Calculations on La$_3$IrIn$_3$Ge$_2$ (P$\bar{6}$2m) with r2SCAN meta-GGA yield a lanthanum electric field gradient (EFG) asymmetry parameter of 0.92, an iridium electric field gradient (V$_{zz}$) of 7.08 ×10²¹ V/m² and an iridium electric field gradient (EFG) asymmetry parameter of 0.00.

Calculations on HfMnAu$_4$ (C2/m) with r2SCAN meta-GGA yield a hafnium electric field gradient (EFG) asymmetry parameter of 0.16.

With r2SCAN meta-GGA, we obtain for CrPdPt$_3$ (C2/m) a palladium electric field gradient (EFG) asymmetry parameter of 0.29.

With r2SCAN meta-GGA, we obtain for LiAuCl$_4$ (C2/c) a lithium electric field gradient (EFG) asymmetry parameter of 0.24, a gold electric field gradient (V$_{zz}$) of 1.55 ×10²¹ V/m² and a gold electric field gradient (EFG) asymmetry parameter of 0.46.